DFT results

HSE06 ΔSCF on r2SCAN+rVV10 geometries gives an O atom (in C2H4O; bonded to C, and to Si of the surface) of reacted MeCHO (turned into C2H5O2 (with OH from the slab, on Si)) on α-cristobalite SiO2(101) with 4.9 single silanols per nm² (coverage 0.61 per nm²) (remark: its lab check passed, but had no case like this; other products may be lower) a core-level O 1s binding energy (from the vacuum level of the adsorbate-free surface, calibrated to one measured line) of 537.86 eV and a core-level O 1s binding-energy shift (relative to the substrate's own line) of -0.09 eV.